Calculated properties

We ran PBEsol on TaAu [Pmma] and found that its bulk modulus is 217 GPa. When AuPSe4 [P-1, triclinic] is calculated with HSE06+D3(BJ), the bulk modulus is 20 GPa. We ran HSE06 on TaMoW2 [Fm-3m, cubic] and found that its bulk modulus is 286 GPa. We ran PET-OMat-S+D3(BJ) (machine-learned potential) on AgGaP2Se6 [C2, monoclinic] and found that its bulk modulus is 25 GPa. We ran PBEsol on InGaNSb [Pmn21, orthorhombic] and found that its bulk modulus is 76 GPa. When BaLa2Zn3 [P4/mmm, tetragonal] is calculated with PET-MAD-S 1.6 (machine-learned potential), the bulk modulus is 37 GPa. When CrMn2Ni [Fm-3m, cubic] is calculated with PET-OMat-S (machine-learned potential), the bulk modulus is 135 GPa. When Hf3TaC4 [Cmmm, orthorhombic] is calculated with PBEsol, the bulk modulus is 274 GPa.